Computed values

## NbSe2, sheet, -0.5% biaxial strain in its plane
GFN1-xTB (tight binding) results
remark: without LO-TO splitting
top zone-centre optical mode: 272 1/cm

## dhcp Co
PBE results
remark: without LO-TO splitting
top zone-centre optical mode: 235 1/cm